Compound  Case  Functional  Shortest Ti-Si distance from the solute [Å]  Shortest Ti-Mo distance from the solute [Å]  Bader charge of the Ti solute [e]  Hirshfeld magnetic moment of the Ti solute [μB]  Voronoi volume of the Ti solute [Å³]
MoSi2 (C11b), (114)[1-10] symmetric tilt GB, Ti on Si site  most stable solute configuration, Γ = 1/0.81 atoms/nm²  DFT (r2SCAN)  2.45  2.62  1.25  0.00  15.9